Calculated properties

Q: What does r2SCAN+rVV10 give for monoclinic In₂SiSeS₂ [C2/m]?
A: The mean In Bader volume is 28.6 Å^3, the mean Si Bader volume is 6.3 Å^3, the mean Se Bader volume is 33.0 Å^3 and the mean S Bader volume is 30.1 Å^3.